Formula & Functional & Remark & Shortest B–Ru bond length between adsorbate and surface [Å] & d(B–B) in the adsorbate [Å] \\
\hline
adsorbed B2 on Ru(101̄5) & rev-vdW-DF2 & some starts fell apart, so it may be short-lived & 1.94 & 1.63 \\